- La3Ga4Al2 (C2/m, no. 12): r²SCAN colour parameter L* 73, CIE a* 2, CIELAB b* -3, chroma (C*ab) 4
- NaTlCd2O4 (I4/mmm, no. 139): r2SCAN shifted to the HSE06 gap static index of refraction (electronic only) 2.28, electronic dielectric constant 5.22, optical constant n at 589 nm 2.58, optical anisotropy Δn in the long-wavelength limit 0.013, birefringence Δn at 589 nm 0.107, lowest photon energy with direct absorption coefficient α_dir ≥ 1 μm⁻¹ 2.08 eV
- Ti4VRh3 (P4/mmm): r²SCAN largest sphere-integrated spin magnetisation 1.31 μB
- CsBa2Al2F11 (I4/mmm, no. 139): r²SCAN number of electrons in occupied 5p states per Cs atom 6.0, centroid of the occupied Cs 5p PDOS (E_VBM = 0) -3.66 eV, number of electrons in occupied 5p states per Ba atom 5.9, centroid of the occupied Ba 5p PDOS (E_VBM = 0) -8.38 eV, number of electrons in occupied 3p states per Al atom 0.5, centroid of the occupied Al 3p PDOS (E_VBM = 0) -2.82 eV
- La8MgZn2 (C2/m): r²SCAN energy width ΔE of the hyperbolic window 0.00 eV, mean ε2 over 800–2500 nm (interband only, no Drude term) 55
- Ti6MoZn5 (Cmmm, no. 65): r²SCAN average Ti Bader charge 1.14 e, average Mo Bader charge -1.45 e, average Zn Bader charge -1.08 e
- YMgAuGa (F-43m, no. 216): r²SCAN ε2^inter(3 eV) 11, ε2^inter(5 eV) 4.6
- KHAs2O6 (P21/c, no. 14): r²SCAN bulk modulus 41 GPa
- CsNaHg2Br6 (R-3, no. 148): r2SCAN+rVV10 shifted to the HSE06 gap static index of refraction (electronic only) 1.84, electronic dielectric constant 3.40, optical constant n at 589 nm 1.91, optical anisotropy Δn in the long-wavelength limit 0.021, birefringence Δn at 589 nm 0.030, Abbe number 17
- U5Re3C8 (P4/mbm, no. 127): r²SCAN Fermi-level density of states g(EF) in the presence of SOC 0.81 per eV per atom
- Pd6Pt5Sn (Cmmm, no. 65): r²SCAN heat of formation -0.2 eV/atom
- BaAg(SeO3)2 (C2/c, no. 15): r²SCAN ΔE_hull 61 meV atom⁻¹, cohesive energy 4.01 eV/atom, crystallographic density Dx 4.68 g/cm3
- Y2PdSi3 (P6/mmm, no. 191): r²SCAN σ_abs/V for a small spherical nanoparticle in water at λ = 400–700 nm 14 μm²/μm³, σ_abs/V for a small spherical nanoparticle in water at λ = 700–1350 nm 5.4 μm²/μm³
- KGd(SO4)2 (P-1, no. 2): r2SCAN shifted to the HSE06 gap lowest photon energy with direct absorption coefficient α_dir ≥ 1 μm⁻¹ 7.46 eV, calculated absorption onset energy minus bandgap 0.08 eV, lowest photon energy with direct absorption coefficient α_dir ≥ 10 μm⁻¹ 9.31 eV, α at 589 nm (direct transitions only) 0.00 per μm, ideal PCE at 0.5 μm absorber thickness (direct transitions only) 0.0 %
- 21R-silicon carbide: r2SCAN shifted to the HSE06 gap lowest photon energy with direct absorption coefficient α_dir ≥ 1 μm⁻¹ 4.38 eV, calculated absorption onset energy minus bandgap 1.65 eV, lowest photon energy with direct absorption coefficient α_dir ≥ 10 μm⁻¹ 5.72 eV, α at 589 nm (direct transitions only) 0.00 per μm, ideal PCE at 0.5 μm absorber thickness (direct transitions only) 0.0 %
- KPdPS4 (I4/mcm, no. 140): r2SCAN+rVV10 ab-plane hole mass 3.3 m0, c-axis hole effective mass 1.2 m0
- alpha-cadmium metaphosphate: r²SCAN splitting of the top two valence bands 0.00 eV
- Sr2CaMnO6 (Pm, no. 6): r2SCAN+U average Sr Bader charge 1.62 e, average Ca Bader charge 1.54 e, average Mn Bader charge 2.01 e, average O Bader charge -1.13 e
- Sc4NiGe3 (Pmm2, no. 25): r²SCAN reflectivity for light of wavelength 450 nm 43 %, reflectivity for light of wavelength 550 nm 42 %, reflectivity for light of wavelength 633 nm 47 %, reflectivity for light of wavelength 650 nm 47 %
- CsRb3Cu2As2 (Pm, no. 6): r2SCAN+rVV10 elastic stiffness C44 19.3 GPa, elastic stiffness C55 12.6 GPa, elastic stiffness C66 7.6 GPa, elastic stiffness C15 -6.0 GPa, elastic stiffness C25 6.1 GPa, elastic stiffness C35 2.3 GPa
- Cs4As2O7 (C2): r²SCAN electron effective mass along [101] 0.45 m0, electron m* at 20° relative to [10−1] 0.50 m0, electron effective mass along b 0.54 m0
- Tl3Tb2HoTe6 (C2/m): r2SCAN+rVV10 average volume per atom 34 A^3/atom
- D023 Cu3Zn: r²SCAN free-carrier plasma energy without interband screening 8.24 eV, lowest principal unscreened plasma frequency 7.37 eV, lowest volume plasmon energy Ep 10.35 eV, quasi-static Q_LSPR (−ε1/ε2) at 633 nm 5.0, solar energy absorption of an opaque layer 16 %, luminous transmittance T_lum for a 10 nm thin film 51 %
- AlThSbO6 (P312, no. 149): HSE06 calculated E_gap 5.7 eV